{"formula": "ordered Cs0.25Rb0.75", "sg": "P63/mmc, hexagonal", "xc": "DFT-r2SCAN", "remark": "the magnetic order is undecided", "largest atomic moment [μB]": 0.09, "magnetisation [T]": 0.01, "size of the spin polarisation at Fermi level [%]": 22}
{"formula": "Nb2MoO6", "sg": "P42/mnm, tetragonal", "xc": "r2SCAN+rVV10", "largest atomic moment [μB]": 1.03, "magnetisation [T]": 0.00, "lead of parallel spins over the best other order [meV per magnetic atom]": -71}
{"formula": "MnIn23As7TeSe24", "sg": "Cm, monoclinic", "xc": "r2SCAN+rVV10", "remark": "the magnetic order is undecided", "largest atomic moment [μB]": 4.25, "magnetisation [T]": 0.04, "lead of parallel spins over the best other order [meV per magnetic atom]": -1}
{"formula": "Mg10Ni3Pt27", "sg": "I4/m", "xc": "DFT-r2SCAN", "remark": "the magnetic order is undecided", "largest atomic moment [μB]": 0.88, "magnetisation [T]": 0.07, "size of the spin polarisation at Fermi level [%]": 9, "lead of parallel spins over the best other order [meV per magnetic atom]": 1}